Simulation summary

Calculations on the overall reaction 4 IrF6(g) + 11 SiH3CH3(g) → Ir4Si5(s) + 6 SiF4(g) + 11 H2(g) + 11 CH4(g) with CCSD(T) with measured sublimation enthalpies and rev-vdW-DF2's formation energy of the solid yield a reaction enthalpy at 298 K of -73.85 eV.